When interstitial P in Al3Sc (Pm-3m) (most stable site, P next to 5 Al and 4 Sc, host Al displaced off the lattice sites, P taken from P2 gas) is calculated with r2SCAN meta-GGA (remark: not checked against measurements), the solution energy (without zero-point energy) is 0.92 eV and the solution energy (with zero-point energy) is 0.95 eV.

We ran r2SCAN meta-GGA on Ti in an interstitial position in orthorhombic molybdenum mononitride (Pnma, #62) (remark: not checked against measurements; the perfect host can distort, which makes this less sure) and found that its solution energy (against bulk Ti) is 5.53 eV.

We ran DD-PBE0 on r2SCAN geometries on an extra Ru atom in borophosphosilicate glass with three B and two P to 14 Si (charge 0, mean over cells' lowest sites) (remark: not checked against measurements; the glass is a bond-switching model) and found that its solution energy (against a free Ru atom) is -1.07 eV.

When C in an interstitial position in cubic trinickel aluminide (Pm-3m, #221) (most stable site, C next to 6 Ni, C taken from diamond) is calculated with RPBE on rescaled r2SCAN geometries (remark: not checked against measurements; run without spin, though r2SCAN would give the crystal moments), the solution energy (without zero-point energy) is -0.39 eV.

We ran rev-vdW-DF2 on r2SCAN+rVV10 geometries on one triplet O2 molecule in phosphosilicate glass (PSG) with P:Si = 1:8 (Si32P4O74 model) (at one cell's lowest site, centred 3.21 Å from the nearest atom of the undisturbed glass, closest contact O to O 3.22 Å) (remark: not checked against measurements; the glass is a bond-switching model; the search can miss sites where the gas takes an electron or reacts) and found that its solution energy (from the free gas, negative if bound) is -0.32 eV.

When one CO2 molecule in borophosphosilicate glass with three B and two P to 14 Si (modelled as Si28B6P4O75) (at one cell's lowest site, centred 2.8 Å from the nearest atom of the undisturbed glass, closest contact O to O 2.78 Å) is calculated with rev-vdW-DF2 on r2SCAN+rVV10 geometries (remark: not checked against measurements; the glass is a bond-switching model), the solution energy (from the free gas, negative if bound) is -0.30 eV.

When Si at the Ti position in tetragonal titanium trialuminide (I4/mmm, #139) is calculated with PBEsol on r2SCAN geometries (remark: not checked against measurements), the solution energy (against bulk Si and bulk Ti) is 2.70 eV.

When the V_Ti–F complex in tetragonal TiAlN2 (titanium aluminum nitride) (I41/amd, #141) (F next to 2 Ti and 5 N and 1 Al, one Al atom moved from its own site to a site of Ti, including the vacancy's formation, F taken from F2 gas, removed Ti referred to the pure element) is calculated with PBEsol on rescaled r2SCAN geometries (remark: not checked against measurements), the solution energy (without zero-point energy) is 3.55 eV and the solution energy (with zero-point energy from r2SCAN) is 3.59 eV.

When interstitial Cu in amorphous MgSiO3 (charge 0, mean over cells' lowest sites) is calculated with r2SCAN meta-GGA (remark: not checked against measurements; a learned potential made the glass; the glass settled further in some cells), the solution energy (against bulk Cu) is 2.69 eV and the solution energy (against a free Cu atom) is -1.21 eV.

When an extra Ru atom in fluorosilicate glass (SiOF) with 7% F (charge +1, Fermi level at mid-gap, mean over cells' lowest sites) is calculated with DD-PBE0 on r2SCAN geometries (remark: not checked against measurements; the glass is a bond-switching model), the solution energy (against a free Ru atom) is -1.99 eV.

When one H2 molecule in porous OSG low-k dielectric (SiCOH) with Si:CH3 = 3:2 (represented by Si27C18O45H54) (at one cell's lowest site, centred 2.78 Å from the nearest atom of the undisturbed glass, closest contact H to H 2.68 Å) is calculated with PBE0-D3(BJ) on r2SCAN+rVV10 geometries (remark: not checked against measurements; the glass is a bond-switching model), the solution energy (from the free gas, negative if bound) is -0.12 eV.

We ran r2SCAN on r2SCAN+rVV10 geometries on one Kr atom in amorphous HfSiO4 (at one cell's lowest site, centred 2.77 Å from the nearest atom of the undisturbed glass, closest contact Kr to O 2.85 Å) (remark: not checked against measurements; a learned potential made the glass) and found that its solution energy (from the free gas, negative if bound) is 0.46 eV.

When Ag on Ru's site in RuAl (Pm-3m) (rich limits set by the pure elements or spontaneous vacancies, ignoring other compounds) is calculated with RPBE on r2SCAN geometries (remark: not checked against measurements), the solution energy (Ru-rich, Ag from bulk Ag) is 0.62 eV and the solution energy (Al-rich, Ag from bulk Ag) is -0.65 eV.

When an extra Mo atom in phosphosilicate glass with one P to eight Si (charge +2, Fermi level at mid-gap, mean over cells' lowest sites) is calculated with PBEsol on r2SCAN geometries (remark: not checked against measurements; the glass is a bond-switching model), the solution energy (against bulk Mo) is 5.30 eV and the solution energy (against a free Mo atom) is -1.82 eV.

We ran r2SCAN meta-GGA on Al at the Co position in cubic cobalt disilicide (Fm-3m, #225) (rich limits set by the pure elements or spontaneous vacancies, ignoring other compounds) (remark: not checked against measurements) and found that its solution energy (Co-rich, Al from bulk Al) is 2.26 eV and its solution energy (Si-rich, Al from bulk Al) is 1.03 eV.

When Cu at the N position in trigonal divanadium nitride (P-31m, #162) (the lowest of the inequivalent sites) is calculated with RPBE on r2SCAN geometries (remark: not checked against measurements), the solution energy (against bulk Cu and N2) is 6.08 eV.

We ran optB86b-vdW on r2SCAN geometries on Ru in an interstitial position in tetragonal dititanium nitride (P42/mnm, #136) (remark: not checked against measurements; a lower, disordered structure isn't counted) and found that its solution energy (against bulk Ru) is 4.26 eV.

We ran PBEsol on r2SCAN geometries on interstitial Tl in amorphous SiO2 (charge +3, Fermi level at mid-gap, mean over cells' lowest sites) (remark: not checked against measurements; a learned potential made the glass) and found that its solution energy (against bulk Tl) is 8.70 eV and its solution energy (against a free Tl atom) is 6.32 eV.

When the V_Si–H complex in orthorhombic nickel monosilicide (Pnma, #62) (H next to 3 Ni, including the vacancy's formation, H taken from H2 gas, removed Si referred to the pure element) is calculated with r2SCAN+rVV10 on rescaled r2SCAN geometries (remark: not checked against measurements), the solution energy (without zero-point energy) is 1.51 eV and the solution energy (with zero-point energy from r2SCAN) is 1.53 eV.

We ran HSE06 on r2SCAN geometries on interstitial Cu in amorphous Zn2SiO4 (charge +2, Fermi level at mid-gap, mean over cells' lowest sites) (remark: not checked against measurements; a learned potential made the glass) and found that its solution energy (against a free Cu atom) is -3.08 eV.

When one CO molecule in amorphous SiBCN with 8 at.% H (Si28B24N54C8H10 model) (at one cell's lowest site, centred 2.75 Å from the nearest atom of the undisturbed glass, closest contact C to Si 2.05 Å) is calculated with r2SCAN+rVV10 (remark: not checked against measurements; the glass is a bond-switching model; bonds of the glass change; for the intact gas, which may also react with the glass; counted from a lower form of the glass), the solution energy (from the free gas, negative if bound) is -0.68 eV and the zero-point correction to the solution energy is 0.07 eV.

We ran r2SCAN+rVV10 on r2SCAN geometries on interstitial Sc in amorphous Al2O3 (charge +3, Fermi level at mid-gap, mean over cells' lowest sites) (remark: not checked against measurements; a learned potential made the glass) and found that its solution energy (against bulk Sc) is -3.63 eV and its solution energy (against a free Sc atom) is -7.82 eV.

We ran rev-vdW-DF2 on r2SCAN+rVV10 geometries on one triplet O2 molecule in H12Si108 model of a-Si:H with 10% H (at one cell's lowest site, centred 2.51 Å from the nearest atom of the undisturbed glass, closest contact O to H 2.53 Å) (remark: not checked against measurements; a learned potential made the glass; the search can miss sites where the gas takes an electron or reacts; for the intact gas, which may also react with the glass; another electronic state may be lower) and found that its solution energy (from the free gas, negative if bound) is -0.27 eV.

We ran r2SCAN+rVV10 on r2SCAN geometries on an interstitial Sb impurity in hydrogenated silicon carbonitride dielectric (amorphous SiCN:H, [H] = 39 at.%) (charge 0, mean over cells' lowest sites) (remark: not checked against measurements; the glass is a bond-switching model; the glass settled further in some cells) and found that its solution energy (against bulk Sb) is 1.27 eV and its solution energy (against a free Sb atom) is -1.52 eV.

We ran r2SCAN meta-GGA on Cu at the Si position in tetragonal tungsten silicide (I4/mmm, #139) (remark: not checked against measurements; may not be converged with the cell's size) and found that its solution energy (against bulk Cu and bulk Si) is 1.12 eV.

We ran PBEsol on r2SCAN geometries on sp²-bonded a-BN with one extra Mg atom (charge 0, mean over cells' lowest sites) (remark: not checked against measurements; the glass is a bond-switching model; the glass settled further in some cells; this method may prefer other sites) and found that its solution energy (against bulk Mg) is -1.86 eV and its solution energy (against a free Mg atom) is -3.57 eV.

We ran HSE06 on r2SCAN geometries on interstitial Ga in amorphous SiO2 (charge +1, Fermi level at mid-gap, mean over cells' lowest sites) (remark: not checked against measurements; a learned potential made the glass) and found that its solution energy (against a free Ga atom) is -1.94 eV.

We ran DD-PBE0 on r2SCAN geometries on an interstitial metal atom, Cu, in organosilicate low-k dielectric (SiCOH) with [CH3]/[Si] = 2/3 (charge 0, mean over cells' lowest sites) (remark: not checked against measurements; the glass is a bond-switching model) and found that its solution energy (against a free Cu atom) is 0.35 eV.

We ran DD-PBE0 on r2SCAN geometries on interstitial Mo in amorphous Zr2Al2O7 (charge +6, Fermi level at mid-gap, mean over cells' lowest sites) (remark: not checked against measurements; a learned potential made the glass) and found that its solution energy (against a free Mo atom) is -2.29 eV.

We ran r2SCAN on r2SCAN+rVV10 geometries on one HCl molecule in densified amorphous SiO2 (at one cell's lowest site, centred 2.73 Å from the nearest atom of the undisturbed glass, closest contact H to O 1.70 Å) (remark: not checked against measurements; the glass is a bond-switching model; for the intact gas, which may also react with the glass) and found that its solution energy (from the free gas, negative if bound) is 0.24 eV.

When Li at the Ta position in hexagonal tantalum disilicide (P6222, #180) is calculated with r2SCAN meta-GGA (remark: not checked against measurements), the solution energy (against bulk Li and bulk Ta) is 2.29 eV.

When an extra Al atom in borosilicate glass with four B to 15 Si (charge +1, Fermi level at mid-gap, mean over cells' lowest sites) is calculated with HSE06 on r2SCAN geometries (remark: not checked against measurements; the glass is a bond-switching model), the solution energy (against a free Al atom) is -2.25 eV.